Task: estimate the r²SCAN+rVV10 result for Er-substituted BaTiO₃ perovskite (2 Er replacing Ti, 1 O vacancy, 8-f.u. cell) (most stable arrangement identified, P1 cell fully relaxed at 0 GPa) (remark: not checked against measurements).
Answer: mean Ba–X distance (X = bonded atom) 2.877 Å, shortest Ba bond length 2.737 Å, effective co-ordination number of barium 11.0, max. Ba displacement from ideal site 0.20 Å, mean Er–X distance (X = bonded atom) 2.214 Å and shortest Er bond length 2.178 Å